Calculated properties

formula; symmetry; functional; result
AgZnPS4; I-4, No. 82; at 0 K, r2SCAN+rVV10; "max. clamped EO coefficient r_ij 5.19 pm/V; clamped n³r along the optimal direction 66.8 pm/V; largest clamped electro-optic figure of merit n³r/ε with ε along the field 7.72 pm/V"
ordered In0.5Al0.5F2; Imma, No. 74; at 0 K, the Pockels tensor; "max. clamped EO coefficient r_ij 0.00 pm/V; largest clamped electro-optic figure of merit n³r/ε with ε along the field 0.00 pm/V; clamped n³r along the optimal direction 0.0 pm/V"
lanthanum gallium nitride LaGaN2; I-42d, No. 122; at 0 K, r2SCAN; "max. clamped EO coefficient r_ij 5.89 pm/V; largest clamped electro-optic figure of merit n³r/ε with ε along the field 5.04 pm/V; clamped n³r along the optimal direction 124.9 pm/V"
rhombohedral potassium niobate; R3m, No. 160; at 0 K, r2SCAN; "max. clamped EO coefficient r_ij 40.38 pm/V; largest clamped electro-optic figure of merit n³r/ε with ε along the field 14.57 pm/V; clamped n³r along the optimal direction 426.0 pm/V"
Be4TeO7; F-43m; at 0 K, r2SCAN; "max. clamped EO coefficient r_ij 0.69 pm/V; clamped n³r along the optimal direction 3.9 pm/V; largest clamped electro-optic figure of merit n³r/ε with ε along the field 0.54 pm/V"
ordered LiMg0.5Hg0.5P; I-42d, No. 122; at 0 K, r2SCAN; "max. clamped EO coefficient r_ij 10.07 pm/V; clamped n³r along the optimal direction 284.9 pm/V; largest clamped electro-optic figure of merit n³r/ε with ε along the field 14.95 pm/V"
TbGaF4; Cm; at 0 K, r2SCAN; "max. clamped EO coefficient r_ij 4.67 pm/V; largest clamped electro-optic figure of merit n³r/ε with ε along the field 2.43 pm/V; clamped n³r along the optimal direction 24.2 pm/V"
BaBe2Si2O7; Pmn21; at 0 K, r2SCAN; "max. clamped EO coefficient r_ij 0.87 pm/V; clamped n³r along the optimal direction 4.3 pm/V; largest clamped electro-optic figure of merit n³r/ε with ε along the field 0.49 pm/V"